When a neutral Ni vacancy in SrNiCu2 (R3m) (32-atom cell, from the pure elements) is calculated with DFT-PBEsol, the E_f is 0.63 eV. We ran DFT-HSE06 on Cd incorporated on the In sublattice in Cu2In (Fd-3m) (1 in 8) (remark: doubtful) and found that its N(E) within ~0.4 eV of E_F is 0.299 states/eV per atom.